In vacancy in the vicinity of the a-In3GaZn2O8/a-Al2O3 interface, d_int = 2.3 Å (in a-In3GaZn2O8, from interface #1) by TASK (remark: one site in one model; the glass itself may hold the carrier; includes a wider rearrangement of the stack; the same calculation in HSE06 missed its lab check) → transition level above valence band of amorphous In3GaZn2O8 (0/-1) 0.50 eV, transition level above valence band of amorphous In3GaZn2O8 (-1/-3) 0.87 eV
an O vacancy with added S near the interface of amorphous HfO2 on amorphous In3GaZn2O8, 0.1 Å into the amorphous HfO2 from interface 1 by TASK (remark: one site in one model; the glass itself may hold the carrier; includes a wider rearrangement of the stack; the same calculation in HSE06 missed its lab check) → transition level above valence band of amorphous In3GaZn2O8 (+4/+2) 0.43 eV, transition level above valence band of amorphous In3GaZn2O8 (+2/0) 0.69 eV